Calculated properties

formula	space group	method	density of states effective mass for electrons [m_e]	conduction-band effective DOS at 300 K [cm^-3]	E$_{CB2}$ − E$_{CB1}$ [eV]	hole effective mass m$_{p}$* [m_e]	m$_{dh}$* [m_e]	valence band effective density of states N$_{v}$ at 300 K [cm^-3]
KAg$_{2}$SbBr$_{6}$	R3, no. 146	r2SCAN+rVV10	1.3	3.5e+19	0.34	1.3	5.0	2.8e+20
CsScGeS3	P21/m	r2SCAN+rVV10	1.2	3.2e+19	0.18	1.1	3.0	1.3e+20